Calculations on the reaction BH3(g) + H* → BH2* + H2(g) (exchange with a surface group; the two bonds swap partners) at a surface Sn atom next to Ge on hydrogen-passivated germanium (001) surface with 2×1 periodicity (2.56 nm² simulation cell) with ωB97M-V//r2SCAN+rVV10 (remark: not checked against measurements; no saddle was found) yield an E<sub>a</sub> from the adsorbed state of 0.89 eV. Calculations on the reaction O-SiMe3* + Zr(NMe2)4 → O-Zr(NMe2)3* + SiMe3(NMe2) (inhibitor's displacement; following O-H* + SiMe3(NMe2) → O-SiMe3* + HNMe2; the grafted Si is bonded to one O of the surface) on α-cristobalite SiO<sub>2</sub>(101) with single silanols (one OH per surface Si) at 4.9 per nm² (1.63 nm² simulation cell) with HSE06-D3(BJ)//r2SCAN+rVV10 (remark: not checked against measurements; a barrierless path may exist; the saddle may be that of another motion) yield an E<sub>a</sub> from the adsorbed state of 2.02 eV and a saddle-point energy relative to the separated reactants of 0.93 eV. With HSE06-D3(BJ)//r2SCAN+rVV10, we obtain for the reaction O-H* + GaMe3 → O-GaMe2* + CH4 (first ligand exchange) on hydroxylated monoclinic HfO2(-111), with 2.3 terminal OH and 2.3 bridging OH per nm² (1.31 nm² cell) (remark: r2SCAN+rVV10 missed its lab check on barriers; other bonds change too) an activation energy E<sub>a</sub> measured from the adsorbed state of 0.74 eV, a relative energy of the TS (separated reactants = 0) of -0.60 eV, a reverse activation energy relative to the adsorbed products of 0.92 eV and an overall E<sub>a</sub> (max. rise from any state to a later state, incl. desorption) of 0.74 eV. Calculations on the reaction NH3(g) + H* → NH2* + H2(g) (exchange with a surface group; the two bonds swap partners) at a surface Si atom on H:3C-SiC(001) (2×1 reconstruction) (1.52 nm² simulation cell) with r2SCAN+rVV10 (remark: not checked against measurements) yield an E<sub>a</sub> from the adsorbed state of 1.54 eV, a saddle-point energy relative to the separated reactants of 1.31 eV, a reverse activation energy from the adsorbed products of 1.69 eV and an effective energy barrier including the desorption step (largest climb from any state to any later state) of 1.54 eV. Calculations on the etch step (*N)2(*NH)SiF + HF(g) + MeOH(g) → (*N)2SiF2···*NH2 + CH3OH(g) (HF adding across the Si-N back bond (to *NH), with MeOH as the proton's relay) on NH<sub>2</sub>/NH-terminated β-Si<sub>3</sub>N<sub>4</sub>(0001) (6.0 NH<sub>2</sub>/nm², 6.0 NH/nm²) (lateral cell size: 1.50 nm²) with HSE06-D3(BJ)//r2SCAN+rVV10 (remark: r2SCAN+rVV10 missed its lab check on barriers; a higher saddle may lie on the way) yield an E<sub>a</sub> (from the adsorbed state) of 1.41 eV, a relative TS energy (separated reactants = 0) of 0.00 eV, a reverse activation energy relative to the adsorbed products of 0.38 eV and an overall E<sub>a</sub> (max. rise from any state to a later one, incl. desorption) of 1.65 eV. Calculations on the etch step (*Si)GeCl3 + Cl(g) → *Si• + GeCl4(g) (Cl• breaking the last Ge-Si back bond, from the Ge side; once the site has reacted with 2 Cl2) on Si<sub>0.5</sub>Ge<sub>0.5</sub>(100)-(2×1), with one Cl on each dimer atom (Ge site, starting bonds (Å): Cl 2.17, Cl 2.18, Cl 2.19, Si 2.53, cell 1.22 nm²) with rev-vdW-DF2//r2SCAN+rVV10 (remark: r2SCAN+rVV10 missed its lab check on barriers; a lower path may exist; includes the strain of a crowded layer; one random arrangement of the alloy; semilocal DFT tends to lower or remove radicals' barriers) yield an E<sub>a</sub> from the adsorbed state of 0.29 eV, a reverse activation energy from the adsorbed products of 3.71 eV and an overall activation barrier including product desorption (maximum energy increase from any state to a subsequent one) of 0.32 eV. With RPBE//r2SCAN+rVV10, we obtain for the etch step H2O2(g) → H2O (near the surface, with no covalent bond to it) + O (on the site's own Si and its neighbour Si), with the surface's Si-Si parted (the first reaction of H2O2 near the Si-Si back bond of (*Si)(*SiH)SiF2; once the site has reacted with 1 HF) on Si(110), with one H on each top Si atom (1.25 nm² cell) (remark: r2SCAN+rVV10 missed its lab check on barriers; another bond may react more easily) an E<sub>a</sub> (from the adsorbed state) of 0.43 eV, a relative TS energy (separated reactants = 0) of 0.44 eV and an energy barrier for the reverse reaction of 5.10 eV. With r2SCAN+rVV10, we obtain for the reaction F* + H* → HF(g) (recombinative desorption) at the two atoms of one dimer (Ge-F and Ge-H) on otherwise clean Ge(001)-(2×1) surface (2.56 nm² simulation cell) (remark: this method missed its lab check on barriers) an E<sub>a</sub> of 1.69 eV and a reverse activation energy from the adsorbed products of 0.34 eV.